[HSE06 (partly with r2SCAN force constants) + T-matrix and Boltzmann transport] alpha-Al2O3, Al-site vanadium, charge +2, no free-carrier scattering, 1e20 defects/cm³, averaged over directions (remark: the same calculation in r2SCAN missed its lab check on dopants that give free carriers; the defect's scattering is probably a little low): lattice thermal conductivity (T = 300 K, boundary mean free path Λb = 20 nm) = 10.8 W m⁻¹ K⁻¹, lattice thermal conductivity (T = 300 K, boundary mean free path Λb = 100 nm) = 17.3 W m⁻¹ K⁻¹, lattice thermal conductivity (T = 300 K, boundary mean free path Λb = 1000 nm) = 25.6 W m⁻¹ K⁻¹
[HSE06 (partly with r2SCAN force constants) + T-matrix and Boltzmann transport] MgO, point defect Hf_Mg, charge +1, 1 unpaired electron, no free-carrier scattering, 1e20 defects/cm³ (remark: the same calculation in r2SCAN missed its lab check on dopants that give free carriers; the defect's scattering is probably a little low; leaves out scattering by the defect's spin or reorientation): κL (300 K, defect IFC perturbation only) = 42.8 W m⁻¹ K⁻¹